Cu2Sb [P4/nmm], Sn substituting for Sb, 25% Sn by r2SCAN => density of states within about 0.4 eV of the Fermi level 0.292 states/eV per atom